Calculated properties

* trirutile MgBi₂O₆, +3% uniaxial strain along [110], other dimensions held: SevenNet-l3i5 (machine-learned potential) energy relative to the unstrained cell 8.106 meV/atom, uniaxial stress, positive in tension 6.185 GPa
* Fe3Al [I4/mmm], -3% biaxial strain in the (001) plane: EAM (force field) energy relative to the unstrained cell 15.21 meV/atom, mean in-plane stress, positive in tension -6.344 GPa
* Pt7Ni [Fm-3m], -1% uniaxial strain along [111]: HSEsol (remark: doubtful: the cells may be in different spin or electronic states, so their differences needn't come from the stated change) energy relative to the unstrained cell -66.95 meV/atom, uniaxial stress, positive in tension -3.813 GPa
* Ti-Nb compound TiNb₂ [Cmcm], +2% biaxial strain in the (100) plane: SevenNet-l3i5 (machine-learned potential) energy relative to the unstrained cell 4.552 meV/atom, mean in-plane stress, positive in tension 1.989 GPa
* zirconium disilicide [Cmcm], +0.75% uniaxial strain along [100]: DFT (PBEsol) energy relative to the unstrained cell 0.575 meV/atom, uniaxial stress, positive in tension 1.506 GPa
* Fe-Co compound FeCo₈ [I4/mmm], +2% uniaxial strain along [110]: EAM (force field) energy relative to the unstrained cell 0.800 meV/atom, uniaxial stress, positive in tension 1.560 GPa
* chalcopyrite zinc tin diarsenide, +2.4% uniaxial strain along [110]: DFT (PBEsol) energy relative to the unstrained cell 3.597 meV/atom, uniaxial stress, positive in tension 1.960 GPa
* Ta₂Nb₂SiC₂ [R3m], +2.4% biaxial strain in the (0001) plane: DFT (r2SCAN) (remark: doubtful) energy relative to the unstrained cell 12.14 meV/atom
* Ba₂HfSTe₂Se [Immm], +1.6% biaxial strain in the (010) plane, other dimensions held: DFT (r2SCAN) energy relative to the unstrained cell 5.344 meV/atom, mean in-plane stress, positive in tension 1.650 GPa
* Sr₂Sc₂O₅ (strontium scandium oxide) [P4/mmm], -2% uniaxial strain along [100]: vdW-DF2 energy relative to the unstrained cell 0.115 meV/atom, uniaxial stress, positive in tension -0.079 GPa
* LaYTa₂O₈ (lanthanum yttrium tantalum oxide) [C2], -1% biaxial strain in the (001) plane: DFT (PBEsol) energy relative to the unstrained cell 2.012 meV/atom, mean in-plane stress, positive in tension -2.364 GPa
* InGa₃N₄ (indium gallium nitride) [R3m], +1.5% shear strain between [0001] and [1-100]: GFN1-xTB (tight binding) energy relative to the unstrained cell 0.398 meV/atom, shear stress 0.619 GPa
* ε-cobalt monosilicide, -3% biaxial strain in the (110) plane: GFN1-xTB (tight binding) energy relative to the unstrained cell 20.20 meV/atom, mean in-plane stress, positive in tension -9.505 GPa
* C₁₆H₁₀HgN₄S₄ [C2], -0.8% biaxial strain in the (001) plane: r2SCAN+D3(BJ) energy relative to the unstrained cell 0.118 meV/atom, mean in-plane stress, positive in tension -0.207 GPa
* La₄NiO₈ (lanthanum nickel oxide) [Cmmm], -1% uniaxial strain along [001]: DFT (r2SCAN) energy relative to the unstrained cell 0.684 meV/atom, uniaxial stress, positive in tension -1.457 GPa
* lead(IV) oxide [Pnma], +0.75% biaxial strain in the (010) plane: DFT (PBEsol) energy relative to the unstrained cell 0.618 meV/atom, mean in-plane stress, positive in tension 1.312 GPa